First-principles data

Compound	Space group	Case	Theory	Result
Fe4Co	I4/mmm	-	LDA (VWN)	magnetization M 2.3 μB per atom
Ge2Si	C2/m	neutral vacant Ge site (VGe) (next to 3 Ge and 1 Si), biaxial ε_∥ = +0.5% in (001) ({311} in cubic indices), 36 atoms/cell	DFT-PBEsol	average outward movement of the atoms coordinating the defect site -0.251 Å; maximum atomic displacement in the host lattice 0.302 Å